First-principles data

[r2SCAN] titanium cobalt antimonide Ti5CoSb2 (I4/mcm): slope of ln(magnetic moment) vs. ln(volume) = 3.58, bulk modulus = 117 GPa
[r2SCAN] chromium iron carbide Cr2FeC2 (Cmcm): slope of ln(magnetic moment) vs. ln(volume) = 3.22, bulk modulus = 198 GPa
[r2SCAN] manganese palladium arsenide Mn2Pd8As (P4/mmm): slope of ln(magnetic moment) vs. ln(volume) = 0.23, bulk modulus = 159 GPa
[r2SCAN] V2Ru3As2 (R3m): slope of ln(magnetic moment) vs. ln(volume) = 0.75, bulk modulus = 205 GPa
[r2SCAN] Ba-In compound Ba7In4 (P-6m2): slope of ln(magnetic moment) vs. ln(volume) = 2.51, bulk modulus = 18.8 GPa
[r2SCAN] manganese chromium sulfide Mn3CrS6 (R-3): slope of ln(magnetic moment) vs. ln(volume) = 0.36, bulk modulus = 61.3 GPa
[r2SCAN] Mg-Hf-Fe compound MgHf3Fe8 (R3m): slope of ln(magnetic moment) vs. ln(volume) = 1.09, bulk modulus = 134 GPa
[r2SCAN] Mn-Fe-Zn compound MnFe2Zn6 (C2/m): slope of ln(magnetic moment) vs. ln(volume) = 0.54, bulk modulus = 109 GPa
[r2SCAN] Mn-Rh-Ir compound Mn2RhIr6 (C2/m): slope of ln(magnetic moment) vs. ln(volume) = 1.10, bulk modulus = 273 GPa
[r2SCAN] Mn-Au-Ga compound MnAuGa (P-6m2): slope of ln(magnetic moment) vs. ln(volume) = 0.40, bulk modulus = 97.4 GPa
[r2SCAN] Y-Zr compound Y8Zr (I4/mmm): slope of ln(magnetic moment) vs. ln(volume) = 1.91, bulk modulus = 40.1 GPa
[r2SCAN] Ca6Ge2N (Fm-3m): slope of ln(magnetic moment) vs. ln(volume) = 0.14, bulk modulus = 41.6 GPa